PdW15 (Cmmm, #65), middle pair by r2SCAN+SOC → N(E) within ~0.4 eV of EF 0.508 states/eV per atom
double perovskite strontium aluminum tantalate, substitutional Zn impurity at the Ta site (ZnTa), 1 in 4 by LDA (remark: doubtful: the moment doesn't fit the electron count, so bands are partly filled on this k-mesh) → cell spin magnetic moment 2.358 μ_B, maximum local spin moment 0.137 μ_B